Within r²SCAN+rVV10, Ba<sub>4</sub>TiP<sub>4</sub> (P4<sub>2</sub>/nmc, #137) is found to have a modulus of the titanium nuclear quadrupole coupling e²Qq/h of 5.88 MHz, a highest Ti NQR frequency of 1.26 MHz, a P-site V<sub>zz</sub> of -1.83 ×10²¹ V/m² and a P quadrupolar asymmetry parameter η<sub>Q</sub> of 0.92.